Simulation summary

At the rev-vdW-DF2//r2SCAN+rVV10 level, the reaction HfCl4 → HfCl3* + Cl* at a full inhibitor layer of diethyl disulfide (bound by Et2S2 → 2 C2H5S*; 2.7 per nm²) on clean (111) facet of Cu (slab cell with a surface area of 1.48 nm²) (remark: not checked against measurements; an unconfirmed saddle; the inhibitors move aside, over an unknown barrier) shows an energy of the transition state with respect to the separated reactants of 0.33 eV, an activation barrier relative to the adsorbed state of 0.73 eV and a change in transition-state energy due to the inhibitor (inhibited − uninhibited, most favorable site on each) of 0.97 eV.

According to r2SCAN+rVV10, MoCl5 adsorbed on a full inhibitor layer of (dimethylamino)trimethylsilane (bound by SiMe3(NMe2) → SiC5H14N* + ½ H2; 2.2 per nm²), less one molecule per cell, on clean (101̄0) facet of Ru (slab cell with a surface area of 0.92 nm²) (remark: not checked against measurements; r2SCAN+rVV10's magnetism here may be an artefact; the inhibitors move aside, over an unknown barrier) has an E_ads of the molecule (negative = bound) of -6.35 eV.

According to HSE06-D3(BJ)//r2SCAN+rVV10, the reaction Ru(PhEt)(Et-chd·H)* + H2 → Ru(Et-chd·H)(H2)* + PhEt (with further changes of bonds, with the co-reactant's H-H bond parted) on hydroxylated monoclinic ZrO2(-111), with 4.5 bridging OH per nm², carrying the product of O-H* + Ru(PhEt)(Et-chd) → O-Ru(PhEt)(Et-chd·H)* (slab cell with a surface area of 1.33 nm²) (remark: not checked against measurements; a lower path may exist; an unconfirmed saddle; other bonds change too; the saddle may be that of another motion) has an activation barrier relative to the adsorbed state of 1.11 eV and an energy of the transition state with respect to the separated reactants of 0.88 eV.

According to transition-state theory on r2SCAN+rVV10, the reaction O-H* + Ru(tmm)(CO)3 → O-Ru(CO)3(tmm·H)* (Ru(tmm)(CO)3 = tricarbonyl(trimethylenemethane)ruthenium) at a full inhibitor layer of (dimethylamino)dimethyl(octyl)silane (bound by SiMe2(nOct)(NMe2) + H* → SiC10H23* + C2H7N; 2.8 per nm²), less one molecule per cell, on amorphous SiO2 with 4.1 OH per nm² (1.45 nm² cell, gas at 10 Pa) (remark: not checked against measurements; one patch of a glass that a learned potential made; the product can fall back, so it assumes a further step that takes 1 s; the reference layer relaxed to a lower form; the slab has a lower form; with estimated vibrations) has a log10 of the site-normalised net rate (s⁻¹) at 150 °C, parallel reactions not considered of -13.8, a log10 of the site-normalised net rate (s⁻¹) at 250 °C, parallel reactions not considered of -11.8 and a log10 of the site-normalised net rate (s⁻¹) at 350 °C, parallel reactions not considered of -12.0.